- 33R-SiC (space group R3m, No. 160), +3% uniaxial strain along [11-20], other dimensions held: GFN1-xTB (tight binding) harmonic mean of the directional hole effective masses 0.872 m_0; vs expt.: unstrained SiC (alpha, wurtzite, P63mc): hole mass 1 m_e (300 K)
- ZnNi2O4 (space group Fd-3m, No. 227), spins alternating (001) planes: GGA-PBEsol calculated density 6.034 g/cc, avg. NN distance r_NN 1.921 Å
- CdAs2O6 (space group P-31m, No. 162): GGA-PBEsol static relative permittivity 11
- Be2RuPt (space group P4/mmm), at 6 GPa: CHGNet 0.3.0 (machine-learned potential) (remark: without LO-TO splitting) highest phonon wavenumber at q = 0 (without LO–TO splitting) 415 cm⁻¹
- Bi2Mn2O3Se2 (space group I4/mmm, No. 139), +1% uniaxial strain along [100]: GGA-PBE (remark: not the ground state) density of electronic states g(E) within roughly 0.2 eV on either side of the Fermi level 0.326 states/eV per atom, spin polarization around the Fermi energy -1.15 %, largest single-site spin moment (m_max) 3.507 Bohr magnetons, E_strained − E_unstrained 0.462 meV per atom, uniaxial stress σ (positive in tension) 0.876 GPa
- Co2Ag2In3Al3 (space group Pm, No. 6), -4.5% biaxial strain in the (001) plane: vdW-DF-C09 (remark: doubtful) E_strained − E_unstrained 30.22 meV per atom
- ZrN (space group P63/mmc, No. 194), -1.5% biaxial strain in the (11-20) plane: GGA-PBEsol (remark: doubtful) average electron speed at the Fermi level 4.815 10⁵ m/s
- ordered W0.125Mo0.875 (space group P2/m, No. 10), -2.4% biaxial strain in the (100) plane: DFT-LDA (remark: doubtful) E_strained − E_unstrained 24.53 meV per atom
- Sn4PtSe10 (space group P-3m1), +2% uniaxial strain along [11-20]: vdW-DF-cx theoretical band gap 0.0 eV
- RbCd4P3 (space group R-3m, No. 166): PET-OMat-S (machine-learned potential) formation energy per atom -0.2 eV atom⁻¹
- CSi2 (space group C2/m): GGA-PBEsol V/N 12 Å³/atom
- SnSe, sheet, +2.25% biaxial strain in its plane: GGA-PBE E_vac − E_CBM 3.5 eV
- MoO2Br2, sheet, +0.5% biaxial strain in its plane: HSE06@PBE theoretical direct band gap 2.805 eV
- BaAlGaO3F2 (space group P-62c, No. 190): SevenNet-l3i5 (machine-learned potential) isotropic shear modulus μ (Hill approximation) 40.58 GPa, modulus of elasticity (Hill average) 105.4 GPa, single-crystal elastic constant C11 135.1 GPa, single-crystal elastic constant C12 80.71 GPa, single-crystal elastic constant C13 53.12 GPa, single-crystal elastic constant C33 143.0 GPa
- ZrSi4C5 (space group R3m, No. 160): PET-OMat-S (machine-learned potential) single-crystal elastic constant C11 363.1 GPa, single-crystal elastic constant C12 111.8 GPa, single-crystal elastic constant C13 62.73 GPa, single-crystal elastic constant C33 441.9 GPa, single-crystal elastic constant C44 -282.6 GPa
- PbS2O5 (space group P21/c, No. 14), +2% biaxial strain in the (001) plane: HSE06@PBE theoretical direct band gap 5.003 eV
- ordered Cd0.5Zn0.5S (space group P3m1, No. 156): Stillinger-Weber (force field) V/N 22 Å³/atom
- NaLiMg2F6 (space group Amm2, No. 38), at 5 GPa: PET-OMat-S+D3(BJ) (machine-learned potential) V/N 10 Å³/atom
- Ge3C (space group P3m1): GFN1-xTB (tight binding) (remark: without LO-TO splitting) highest phonon wavenumber at q = 0 (without LO–TO splitting) 580 cm⁻¹
- LiVF3 (space group R-3, No. 148), -1% biaxial strain in the (0001) plane: GGA-PBEsol unit-cell parameter a 4.780 Å, c-axis lattice parameter 15.19 Å, calculated density 3.808 g/cc, avg. NN distance r_NN 1.928 Å, minimum first-shell coordination distance d_min of Li 1.897 Å, longest Li–X distance (X = first-shell neighbor) 2.108 Å
- LiTaO3 (space group Cmcm, No. 63): HSE06@PBE theoretical band gap 5.6 eV; vs expt.: LiTaO3 (R3c): band gap 4.7 eV
- TiN, -0.75% uniaxial strain along [111]: MEAM (force field) E_strained − E_unstrained 0.781 meV per atom, uniaxial stress σ (positive in tension) -3.496 GPa
- In4TeSe2S (space group R3m, No. 160): MACE-MPA-0+D3(BJ) (machine-learned potential) V/N 30 Å³/atom
- LaIrP (space group I41md, No. 109), -1.5% biaxial strain in the (110) plane: r2SCAN meta-GGA V/N 20 Å³/atom
- BaO (space group P4/nmm, No. 129): DFT-LDA (remark: doubtful) harmonic mean of the directional hole effective masses 1.524 m_0
- 10H-ZnS (space group P63mc), started as P63mc (form 1): GGA-PBE theoretical band gap 2.2 eV; vs expt.: ZnS (phase not stated): band gap 3.6 eV (300 K)
- AgAsSe2 (space group R-3m, No. 166), at 1 GPa: GGA-PBE theoretical band gap 0.0 eV; vs expt.: AgAsSe2 (rocksalt (B1), Fm-3m) at ambient pressure: band gap 0.9 eV
- RuCo3Si8 (space group Cmmm, No. 65): GGA-PBEsol V/N 13 Å³/atom
- ordered Sn1.5Ge1.5As4 (space group R-3m, No. 166): MACE-MPA-0 (machine-learned potential) formation energy per atom 0.1 eV atom⁻¹
- ordered Mg0.5Zn0.5O (space group P3m1, No. 156): GGA-PBEsol (remark: without LO-TO splitting) highest phonon wavenumber at q = 0 (without LO–TO splitting) 535 cm⁻¹
- Mg2RuRhNi4C2 (space group I4/mmm, No. 139): GGA-PBEsol calculated density 7.420 g/cc, avg. NN distance r_NN 2.074 Å, unit-cell parameter a 5.373 Å, c-axis lattice parameter 7.928 Å, average nearest-neighbor distance at the 2-coordinate Ru site 1.969 Å
- Sc3InN4 (space group P4/mmm): GGA-PBEsol theoretical direct band gap 0.292 eV